DFT results

| Compound | Case | Functional | Remark | Electron affinity [eV] |
|---|---|---|---|---|
| Mo2S3Se | 2D slab | HSEsol | doubtful | 3.76 |
| antimony(III) telluride (Sb2Te3) | 2D slab | PBEsol | - | 4.29 |
| In2Ga2SSe3 | 2D slab, in-plane strain: -1.5%, biaxial | PBE | doubtful | 3.98 |
| WSSe | 2D slab, in-plane strain: +2%, biaxial | HSE03 | doubtful | 3.64 |
| tin dioxide (SnO2) | 2D slab | HSE06 | - | 5.17 |
| Sb2SeTe2 | 2D slab | PBE | - | 4.40 |
| HfSnSeS3 | 2D slab, uniaxial strain of -0.8% in the sheet plane, transverse to the shortest primitive vector | HSE06 | - | 6.04 |
| TiPt2S2Se4 | 2D slab | PBEsol | doubtful | 4.93 |
| VReSe2S2 | 2D slab, uniaxial strain of +1% in the sheet plane, transverse to the shortest primitive vector | r²SCAN | doubtful | 4.45 |
| ZrSe2 | sheet | r²SCAN | - | 5.15 |
| MoSeTe | 2D slab, in-plane strain: +1.5%, biaxial | LAK | doubtful | 4.61 |
| TlGaTe2 | sheet, -0.75% uniaxial strain in its plane, at right angles to a shortest lattice vector | PBE | doubtful | 3.99 |
| BiCl3 | sheet | HSE06 | - | 4.20 |
| platinum diselenide (PtSe2) | 2D slab, uniaxial strain of -0.5% in the sheet plane, transverse to the shortest primitive vector | PBEsol | - | 4.36 |
| GST124 (GeSb2Te4) | 2D slab, in-plane strain: +3%, biaxial | WC | doubtful | 4.84 |
| CaSn3O4 | 2D slab, in-plane strain: +2%, biaxial | HSE06@PBE | doubtful | 2.89 |
| Sn3Ge5S4Se4 | sheet, +2% biaxial strain in its plane | LDA+SOC | doubtful | 4.24 |
| GeSb2Se2Te2 | 2D slab | PBE | doubtful | 5.40 |
| germanium selenide (GeSe) | 2D slab | HSE06@PBE | - | 3.14 |
| GaTeCl | sheet | r2SCAN+rVV10 | - | 4.11 |
| MnBiSbTe4 | sheet, +2.4% biaxial strain in its plane | HSE06 | - | 4.27 |
| GaSbSeTe2 | 2D slab | PBEsol | doubtful | 4.58 |
| GeSb2S4 | sheet | PBEsol | doubtful | 4.98 |
| thallium(I) oxide (Tl2O) | 2D slab | WC | - | 4.18 |
| tungsten ditelluride (WTe2) | 2D slab | PBEsol | - | 3.52 |
| CdHgBr4 | 2D slab | PBE+D3 | - | 4.93 |
| CdSn2O3 | 2D slab, cell parameters taken from MgSn2O3 | PBE | - | 3.48 |
| H2FeO2 | 2D slab, in-plane strain: +0.5%, biaxial | r2SCAN+rVV10 | - | 1.13 |
| GeBiSbTe4 | 2D slab, in-plane strain: +2%, biaxial | PBE | doubtful | 5.20 |
| Sc2Se2Te | 2D slab | PBE | - | 4.62 |
| WMoS2Se2 | 2D slab | PBEsol | doubtful | 3.77 |
| HfZrSiGeTe8 | 2D slab, cell parameters taken from HfTiSiGeTe8 | PBEsol | - | 3.93 |